We ran DFT-LDA on Pd2AuBi4 [R-3m] (remark: doubtful: it includes the strain energy of another functional's geometry) and found that its E_form is -0.20 eV per atom.
When HfNbSi4C6 [Cm] is calculated with DFT-LDA (remark: doubtful: it includes the strain energy of another functional's geometry), the E_form is 0.03 eV per atom.
When Sc3ZnC [Cmcm] is calculated with r2SCAN meta-GGA, the E_form is -0.50 eV per atom.
We ran LAK on Fe5CoGa2 [Pbam] (remark: doubtful: it includes the strain energy of another functional's geometry) and found that its E_form is -0.06 eV per atom.
We ran r2SCAN meta-GGA on NiAl2Se4 [C2/m] (remark: not the ground state; doubtful) and found that its E_form is -0.65 eV per atom.
We ran DFT-LDA on Hf2VS4Te2 [Cm] (remark: doubtful: it includes the strain energy of another functional's geometry) and found that its E_form is -1.14 eV per atom.
When Y6PdIn2 [P-62m] is calculated with PET-OMat-S (machine-learned potential), the E_form is -0.46 eV per atom.
When CoAg2Al2 [R3m] (spins ferromagnetic) is calculated with r2SCAN meta-GGA (remark: doubtful: it includes the strain energy of another functional's geometry), the E_form is 0.05 eV per atom.
When TiPdGeSi [Pmn2_1] is calculated with DFT-LDA (remark: doubtful: it includes the strain energy of another functional's geometry), the E_form is -0.50 eV per atom.
We ran rev-vdW-DF2 on HfSn2Te6 [C2/m] and found that its E_form is -0.32 eV per atom.
When MnCoPd2Pt8 [I4mm] is calculated with r2SCAN meta-GGA, the E_form is -0.15 eV per atom.
When NbW4Co5 [P4/mmm] is calculated with GGA-PBEsol, the E_form is 0.17 eV per atom.
When In4STe5 [C2/m] is calculated with BEEF-vdW (remark: doubtful: it includes the strain energy of another functional's geometry), the E_form is -0.20 eV per atom.
We ran GGA-PBEsol on Sr2La2NiW2O12 [R-3m] and found that its E_form is -2.71 eV per atom.
In the lab, Cs2NpCl6 (P-3m1) shows a formation enthalpy of -1976.2 kJ/mol (298.15 K). We ran GGA-PBEsol on Cs2NpCl6 [Fm-3m] and found that its E_form is -1.89 eV per atom.
We ran GGA-PBEsol on CoRhAs2 [P-3m1] and found that its E_form is -0.37 eV per atom.
When Au2FeGeSe4 [Pmn2_1] is calculated with mBEEF (remark: not the ground state; doubtful: it includes the strain energy of another functional's geometry), the E_form is -0.10 eV per atom.
When Mg2Al2Te5 [P-3m1] is calculated with rev-vdW-DF2, the E_form is -0.62 eV per atom.
We ran vdW-DF2 on CdSn2Te3 [I4/mmm] (remark: doubtful: it includes the strain energy of another functional's geometry) and found that its E_form is -0.21 eV per atom.
When Si2C3 [Imm2] is calculated with rev-vdW-DF2, the E_form is 0.46 eV per atom.
When C14H12F4Br2N2 [P2_1/c] is calculated with optB88-vdW (remark: doubtful: it includes the strain energy of another functional's geometry), the E_form is -0.30 eV per atom.
When La6C2SnSb [Fm-3m] is calculated with WC, the E_form is -0.55 eV per atom.
We ran GGA-PBEsol on Hf4VCrN4 [Cm] and found that its E_form is -1.44 eV per atom.
We ran PBEsol+D3(BJ) on HgSbP [R3m] (remark: doubtful: it includes the strain energy of another functional's geometry) and found that its E_form is 0.16 eV per atom.
When LuFeGa5 [P4/mmm] is calculated with PET-OMat-S (machine-learned potential), the E_form is -0.37 eV per atom.
When TaMo3Se6Te2 [Cm] is calculated with rVV10, the E_form is -0.50 eV per atom.
We ran SG4 on La4Zn2Ga [R-3m] and found that its E_form is -0.25 eV per atom.
When TaWIr6 [P-6m2] is calculated with TPSS (remark: doubtful: it includes the strain energy of another functional's geometry), the E_form is -0.52 eV per atom.
We ran SOGGA on Cu2Ag6In [Immm] (remark: doubtful: it includes the strain energy of another functional's geometry) and found that its E_form is 0.04 eV per atom.
When Cs4TaV3N8 [P-4m2] is calculated with MACE-MPA-0 (machine-learned potential), the E_form is -0.80 eV per atom.
When Cr3Cu [Cmmm] is calculated with SevenNet-0 (machine-learned potential), the E_form is 0.06 eV per atom.
When TaMo2Si2C5 [P3m1] is calculated with r2SCAN meta-GGA, the E_form is 0.17 eV per atom.